{"compound": "solid Fe(C8H7F3NOS)2(OtBu) (C8H7F3NOS has SMILES Cc1nc(C=C([O-])C(F)(F)F)sc1C)", "system": "molecular crystal, space group P-1, 2 formula units per primitive cell", "method": "r²SCAN+rVV10//rev-vdW-DF2", "remark": "the same calculation in rev-vdW-DF2 missed its lab check on differences between like compounds", "molar enthalpy of sublimation at T = 298 K [kJ/mol]": 191.1}
{"compound": "solid C15H30N3O6Sb (SMILES CCN(CC)C(=O)[O][Sb]([O]C(=O)N(CC)CC)[O]C(=O)N(CC)CC)", "system": "molecular crystal, space group R-3, 2 formula units per primitive cell", "method": "r²SCAN+rVV10//rev-vdW-DF2", "remark": "the same calculation in rev-vdW-DF2 missed its lab check on differences between like compounds", "molar enthalpy of sublimation at T = 298 K [kJ/mol]": 188.6}